Calculated properties

| Formula | Space group | Theory | E_f [eV atom⁻¹] |
|---|---|---|---|
| ordered PtSi₀.₂₅Ge₀.₇₅ | I4mm | r²SCAN | -0.43 |